| formula | space group | method | remark | enthalpy of formation [eV atom⁻¹] |
|---|---|---|---|---|
| WMo5N3 | P3m1 | MACE-MPA-0 (machine-learned potential) | - | -0.2 |
| CaMgGa3 | I-4m2 | PET-MAD-S 1.6 (machine-learned potential) | - | -0.4 |
| TiNbAs | #129 | AM05 | doubtful: it includes the strain energy of another functional's geometry | -0.7 |
| Na₂GaAlO₄ | #82 | PBEsol | - | -2.3 |
| YHfB₄ | #71 | PBEsol | - | -0.8 |
| Na₃Ag₃Sb₂ | #166 | r2SCAN+SOC | - | -0.3 |
| CsLuTeSe | #160 | LDA | doubtful: it includes the strain energy of another functional's geometry | -1.5 |
| Hf2AlN3 | Immm | PET-OMat-S (machine-learned potential) | - | -1.5 |
| NiPtTe10 | C2/m | HSE06 | - | -0.1 |
| Cd₃Zn₂STe₄ | #160 | N12 | - | -0.4 |
| LaMgZn2 | Amm2 | MACE-MPA-0 (machine-learned potential) | doubtful: it relaxed to a cell whose proportions differ from the given one's by over 8% | -0.2 |
| Sc₂VC₂ | #15 | MACE-MPA-0 (machine-learned potential) | - | -0.6 |